LDA run on Cu3Au-type MnZn3 (remark: not the ground state; doubtful) finished: enthalpy of formation = 0.0 eV/atom
SevenNet-l3i5 (machine-learned potential) run on Cu2PBr (space group R3m, rhombohedral) finished: enthalpy of formation = 0.0 eV/atom
PBE run on LiBaScTeO6 (space group F-43m, cubic) (remark: doubtful) finished: enthalpy of formation = -1.9 eV/atom
PET-OMat-S (machine-learned potential) run on L11 PdPt (space group R-3m) finished: enthalpy of formation = 0.0 eV/atom
PBEsol run on Au4In (space group P-6m2) finished: enthalpy of formation = 0.0 eV/atom
PBEsol run on MgTe3 (space group P-421m, tetragonal) finished: enthalpy of formation = -0.2 eV/atom
rSCAN run on ordered PbHf0.5Ti0.5O3 (space group R3m, rhombohedral) (remark: doubtful: it includes the strain energy of another functional's geometry) finished: enthalpy of formation = -2.7 eV/atom
PBEsol run on ordered HfSi0.5Ge0.5O4 (space group Imm2, orthorhombic) finished: enthalpy of formation = -2.8 eV/atom
PBE run on TaMo (space group R-3m, rhombohedral) (remark: doubtful: it includes the strain energy of another functional's geometry) finished: enthalpy of formation = 0.2 eV/atom
PBE run on MnO2 (manganese dioxide) (space group P42nm, tetragonal) finished: enthalpy of formation = -1.7 eV/atom [experimental value: MnO2 (β, P42/mnm): formation enthalpy = -520 kJ/mol (298.15 K)]
PBEsol run on FeNi (space group Pm-3m) finished: enthalpy of formation = 0.1 eV/atom
PBE+D3(BJ) run on ordered In0.5Ga0.5Se (space group P-3m1, trigonal) finished: enthalpy of formation = -0.5 eV/atom
r2SCAN run on TlO4Cl (space group F-43m, cubic) finished: enthalpy of formation = -0.2 eV/atom [experimental value: TlO4Cl (orthorhombic, Pnma): formation enthalpy = -138 kJ/mol (298 K)]
r2SCAN run on BiI3 (bismuth triiodide) (space group P-31m, trigonal) (remark: doubtful: it includes the strain energy of another functional's geometry) finished: enthalpy of formation = -0.7 eV/atom [experimental value: BiI3 (R-3): formation enthalpy = -151 kJ/mol (298 K)]
PBE run on WO3 (tungsten trioxide) (space group P4/nmm, tetragonal) finished: enthalpy of formation = -2.2 eV/atom [experimental value: WO3 (monoclinic, P21/c): formation enthalpy = -842.7 kJ/mol (298 K)]
PBE run on ordered Si0.75Ge0.25O2 (space group Pmmm, orthorhombic) finished: enthalpy of formation = -2.3 eV/atom
rev-vdW-DF2 run on PbZrCSe (space group R3m, rhombohedral) finished: enthalpy of formation = 0.0 eV/atom
LDA run on MnPtCoNi5 (space group Pmmm) (remark: doubtful: it includes the strain energy of another functional's geometry) finished: enthalpy of formation = 0.0 eV/atom
LAK run on Ga4BAs5 (space group R3m) (remark: doubtful: it includes the strain energy of another functional's geometry) finished: enthalpy of formation = -0.3 eV/atom
PBEsol run on InGaTe2 (space group R-3m) finished: enthalpy of formation = -0.3 eV/atom
PBEsol run on FeTe (iron telluride) (space group Cmcm, orthorhombic) finished: enthalpy of formation = 0.0 eV/atom
PBEsol run on V3WC4 (space group Pm-3m, cubic) finished: enthalpy of formation = -0.4 eV/atom
LDA run on Ag2Cu2Al (space group Immm) (remark: doubtful: it includes the strain energy of another functional's geometry) finished: enthalpy of formation = 0.0 eV/atom
PBE run on Ta2CSi (space group Pmmn) finished: enthalpy of formation = -0.3 eV/atom
WC run on Mg2Y (space group P63/mmc, hexagonal) finished: enthalpy of formation = 0.0 eV/atom
PBE+D3 run on ordered Mg0.5Zn0.5O (space group P3m1, trigonal), 33% unlike-species pairs, P3m1 ordering (remark: doubtful: it includes the strain energy of another functional's geometry) finished: enthalpy of formation = -2.2 eV/atom
rVV10 run on Pt3Se4Te2 (space group P3m1, trigonal) finished: enthalpy of formation = -0.3 eV/atom
PBE run on Ag4InGe (space group P-6m2, hexagonal) finished: enthalpy of formation = 0.1 eV/atom
PBE run on InAlNAs (space group P3m1, trigonal) finished: enthalpy of formation = -0.2 eV/atom
PBEsol run on Cs3MnBr5 (space group I4/mcm) finished: enthalpy of formation = -1.6 eV/atom
PET-MAD-S 1.6 (machine-learned potential) run on ZnSnN2 (zinc tin nitride) (space group R3m, rhombohedral) finished: enthalpy of formation = 0.0 eV/atom
PBEsol run on YInP2 (space group P4/mmm, tetragonal) finished: enthalpy of formation = -0.7 eV/atom